Computed values

Task: estimate the PBEsol result for AuAg9InGe (Pm).
Answer: average of the 12 shortest interatomic distances from the Ge site 2.880 Å